{"compound": "tetragonal ordered Sn0.4Ge0.6", "space_group": "I41, no. 80", "method": "vdW-DF3-opt1", "DOS near EF (about ±0.4 eV) [states/eV per atom]": 0.067}